Simulation summary

nickel monoboride (NiB) (Pnma) by HSE06 -> N(E) within ~0.2 eV of EF 0.239 states/eV per atom
TiMoGe2Si2 (Amm2), -2% uniaxial strain parallel to [001] by r2SCAN -> N(E) within ~0.2 eV of EF 0.385 states/eV per atom, strain energy Es 6.187 meV atom⁻¹, stress along the uniaxial loading direction (positive for tension) -6.884 GPa
BaRu2BP (I4mm) by r2SCAN+D3(BJ)-ATM -> N(E) within ~0.2 eV of EF 0.220 states/eV per atom
Cu4ZnSn intermetallic (F-43m) by HSE06 -> N(E) within ~0.2 eV of EF 0.151 states/eV per atom